Simulation summary

We ran DFT-LDA on a (010)-oriented surface of AlIn<sub>2</sub>P<sub>3</sub> (space group Cc, #9) (thickness t = 10.5 Å) and found that its E<sub>vac</sub> − E<sub>VBM</sub> is 5.49 eV.